Compound & Symmetry & Case & Theory & Result \\
\hline
Ag2Cr2O7(10-1) & P-1 & outermost layer O, subsurface O and CrO & DFT (r2SCAN) & outward relaxation of surface O atoms relative to the slab center 0.07 Å \\
C15 NaAu2(100) & - & outermost layer a half layer of Na, subsurface 2 Au & DFT (r2SCAN) & outward relaxation of surface Na atoms relative to the slab center -0.11 Å \\
SiO2(011) & Ibam & outermost layer O, subsurface Si & DFT (r2SCAN) & outward relaxation of surface O atoms relative to the slab center -0.02 Å \\
In4AsP3 & P-43m & (100) surface, ending in half a plane of P over 2 In & r2SCAN+rVV10 & outward relaxation of surface P atoms relative to the slab center 0.01 Å \\
Hg4TeSe2S(101) & I-42m & outermost layer a half layer of Te, subsurface Hg & r2SCAN+rVV10 & outward relaxation of surface Te atoms relative to the slab center 0.00 Å \\
La2AlSb4(100) & P-4m2 & outermost layer a half layer of LaSb2, subsurface LaAlSb2 & r2SCAN+rVV10 & outward relaxation of surface La atoms relative to the slab center -0.28 Å; outward relaxation of surface Sb atoms relative to the slab center -0.07 Å \\
CaPd2P2(112) & I4/mmm & outermost layer P, subsurface CaPd2 & DFT (r2SCAN) & outward relaxation of surface P atoms relative to the slab center 0.04 Å \\
ErZn2(011) & Imma & outermost layer ErZn, subsurface Zn & DFT (r2SCAN) & outward relaxation of surface Er atoms relative to the slab center -0.05 Å; outward relaxation of surface Zn atoms relative to the slab center -0.21 Å \\